Computed values

ωB97X-D3(BJ) gives the protonolysis reaction NbI5(g) + HCOOH(g) → Nb(HCOO)I4(g) + HI(g) an internuclear separation of the reacting Nb–I bond in the first reactant of 2.60 angstrom, a MBO of the reacting Nb–I bond in reactant 1 of 1.27, a Nb Hirshfeld charge (first reactant) of 0.46 e, a R_H–O (reacting bond in reactant 2) of 0.97 angstrom and a Mayer bond order of the reacting H-O bond in the second reactant of 0.95.
ωB97X-D3(BJ) predicts that gaseous NbI⁻ (sextet, anion of: niobium monoiodide) (remark: a ground state's spin is unsure) has an internuclear separation R(Nb–I) of 2.774 angstrom.
ωB97X-D3(BJ) gives the gas-phase ligand-exchange reaction NbF5 + SiH2I2 → NbF4I + SiH2FI a d(Nb–I) of the new bond in the first product of 2.59 angstrom, a Mayer bond order between the newly bonded Nb and I atoms in the first product of 1.23, a Hirshfeld stockholder charge on the first product's niobium atom of 0.98 e, a Si-F bond length in the second product (bond formed by the reaction) of 1.60 angstrom, a Si-F Mayer BO (bond formed, product 2) of 1.11 and a Hirshfeld charge on Si in the second product of 0.39 e.